Formula & Symmetry & Method & Remark & Magnetic moment [μB per atom] \\
\hline
CrTiO2N & P-1, triclinic & DFT (r2SCAN) & - & 0.00 \\
La3Sn & Pm-3m, cubic & r²SCAN+rVV10 & the magnetic order is undecided & 0.15 \\
Rb5Na2Er3(IO3)F15 & P3m1, trigonal & r²SCAN+rVV10 & 4f moments left out & 0.00 \\
KAl3GeAs2 & Ama2, orthorhombic & hybrid DFT (HSE06) & - & 0.00 \\